{"formula": "A-type La2O3", "case": "F–Y complex (F_O–Y_La), charge +1, on the O site with 6 La at 2.73 Å, atom: O with 1 Y at 2.20 Å and 3 La at 2.37 to 2.45 Å, 2.2 Å from the defect", "xc": "HSE06 ΔSCF on r²SCAN geometries", "remark": "such values missed their lab check", "O 1s XPS chemical shift vs. the equivalent site in the defect-free crystal [eV]": 0.20, "ΔEB(O 1s) relative to the perfect-crystal O site average [eV]": 0.33}
{"formula": "interstitial O near the interface of Al2O3 on cation-terminated In0.5Ga0.5As(001)", "case": "5.8 Å into the amorphous Al2O3 from interface 1, the upper cation-terminated (001) face of In0.5Ga0.5As against Al2O3, bonded to 2 Al + 1 O at charge 0, bonded to 3 Al at charge -2, Fermi level at the VBM of In0.5Ga0.5As, against O2 molecules", "xc": "HISS", "remark": "one site in one model; includes a wider rearrangement of the stack; not converged with the cell's size; not checked against measurements", "formation energy (q = -2) [eV]": -0.35}
{"formula": "Ti2AlC", "sg": "P6_3/mmc, hexagonal", "case": "MAX structure, stretched along [0001] with every other stress component held at zero", "xc": "r2SCAN", "lateral strain in the [2-1-10] direction at 15% elongation [%]": -1.9, "lateral strain in the [2-1-10] direction at 17.5% elongation [%]": -2.1, "lateral strain in the [2-1-10] direction at 20% elongation [%]": -2.2, "lateral strain in the [2-1-10] direction at 22.5% elongation [%]": -2.3, "lateral strain in the [2-1-10] direction at 25% elongation [%]": -2.4, "lateral strain in the [2-1-10] direction at 27.5% elongation [%]": -2.4}
{"formula": "amorphous In-Ga-Zn oxide (In:Ga:Zn = 4:1:1)", "case": "In atom (with a share of the trapped electrons; neighbours O at 2.06, 2.15 and 2.15 Å; nearest metal In at 2.74 Å; 4.9 Å from the defect) at interstitial H (charge -1; as a hydroxyl; nearest metals Zn at 2.5 Å, In at 2.5 Å, In at 2.7 Å, In at 2.8 Å and In at 3.0 Å)", "xc": "r2SCAN", "remark": "a learned potential made the glass; metals trap two of the electrons, and in HSE06 such forms are almost never as stable as charge +1; includes a lasting rearrangement of the glass", "Δns in the atomic sphere relative to the same atom without the defect": 0.13}
{"formula": "InP", "sg": "F-43m", "case": "C on P's site at the In core of the 90° Shockley partial, Burgers vector 1/6⟨112⟩, line along ⟨110⟩, glide plane (111), core structure: glide set, with the double-period reconstruction, one defect per 16.7 Å of line", "xc": "r2SCAN", "remark": "not checked against measurements; includes the potential of a charged line, which depends on the cell", "(+1/-1) transition level above the bulk valence band maximum for the defect at the dislocation core [eV]": 0.92}
{"formula": "alpha-Al2O3", "sg": "R-3c, rhombohedral", "case": "Al-site Ag, charge 0, spin 1, about C3 symmetry, nucleus: O with 3 Al at 1.82 to 1.95 Å and 1 Ag at 2.04 Å, 2.04 Å from the atom with the most spin, mean of 3 alike", "xc": "PBEsol on HSE06 geometries", "isotropic hyperfine interaction with the oxygen-17 nucleus [MHz]": -23.8, "¹⁷O anisotropic HFCC A_aniso (A∥ = A_iso + 2A_aniso) [MHz]": -15.2, "¹⁷O NQCC [MHz]": -3.25, "∫(ρ↑ − ρ↓) dV over the atom's Voronoi cell [electrons]": 0.177}
{"formula": "dissociation of adsorbed CH2CHCH into CHCHCH* and H* on Al-terminated Ni2Al3(10-11)", "xc": "harmonic transition-state theory on RPBE//rev-vdW-DF2", "log10(kf/s⁻¹) at 200 °C": 1.9, "log10(kf/s⁻¹) at 300 °C": 3.9, "log10(kf/s⁻¹) at 400 °C": 5.3, "log10 of the reverse rate constant in s⁻¹ at 300 °C, per site at unit coverages": 2.0}
{"formula": "FE Hf0.5Zr0.5O2(111) (Pca2_1) between (111)-oriented rhodium plates with no voltage across them", "case": "6 cation planes thick, ordered alloy, fcc Rh strained to fit the film, abrupt single-domain model, polarization counted from cubic fluorite, with 1 O removed for each outermost cation at its top interface, polarized away from the top interface", "xc": "PBEsol on r²SCAN+rVV10 geometries", "remark": "the same calculation in HSE06 missed its lab check", "electron SBH at the interface on the tail side of the polarization vector [eV]": 1.42, "electron barrier height for polarization directed toward the interface [eV]": 1.81, "depth of the valence-band maximum below the electrode Fermi level (P away from the interface) [eV]": 2.60, "hole barrier height for polarization directed toward the interface [eV]": 2.20}
{"formula": "amorphous In-Zn oxide (In:Zn = 1:1)", "case": "O atom (neighbours Zn at 1.99 Å (which has 4 O), Zn at 2.01 Å (3 O), In at 2.10 Å (4 O), Zn at 2.32 Å (4 O); 2.94 Å from the defect) at interstitial H (charge -1; as H on metal; nearest metals Zn at 1.6 Å, In at 2.0 Å, In at 2.7 Å, Zn at 2.7 Å and Zn at 2.8 Å)", "xc": "r2SCAN", "remark": "not checked against measurements; a learned potential made the glass; usually not the lowest form at this charge; includes a lasting rearrangement of the glass; without the cell's charged background, about 0.2 eV higher per unit of positive charge; with the core hole its sign may differ", "initial-state O 1s core-level binding energy shift relative to the O average in the defect-free film [eV]": 0.31, "initial-state O 1s core-level shift (CLS) from the same atom's binding energy in the pristine structure [eV]": 0.70}
{"formula": "H interstitial in the interfacial region of amorphous SiO2 on the (-201) surface of β-Ga2O3", "case": "depth of 1.6 Å in amorphous SiO2 from interface 2, 1 O neighbor(s) in charge state +1, 1 Ga neighbor(s) in charge state -1", "xc": "r2SCAN", "remark": "one site in one model; a metastable level in HSE06; the H stays a proton, with its electrons on the stack's own atoms; the same calculation in HSE06 missed its lab check", "(0/-1) charge transition level above the VBM of β-Ga2O3 [eV]": 1.08}
{"formula": "fluorinated monoclinic HfO2(-111) surface at a F coverage of 18.3 nm⁻²", "case": "reaction Hf* + 4 F* + 3 Htfac(g) → Hf vacancy + HfF(tfac)3(g) + 3 HF(g) (tfac = trifluoroacetylacetonate) at a top Hf atom (originally bonded to 6 F; already out on the surface, 6.3 Å from its lattice site), 1.31 nm² cell of a rebuilt version of the surface", "xc": "r²SCAN+rVV10", "remark": "this method missed its lab check on which materials etch; the surface has many rebuilt forms, and lower ones may exist; the surface is metastable, as it has a lower form", "energy of the overall reaction per atom removed [eV]": 2.12}
{"formula": "reaction Ni(iPr-amd)2* → Ni(iPr-amd)* + iPr-amd* on Ni/Si-terminated NiSi(010) (axes b < a < c)", "case": "iPr-amd: N,N'-diisopropylacetamidinate", "xc": "r²SCAN+rVV10//rev-vdW-DF2", "remark": "the same calculation in rev-vdW-DF2 missed its lab check", "ETS relative to the gas-phase reactant [eV]": -3.77}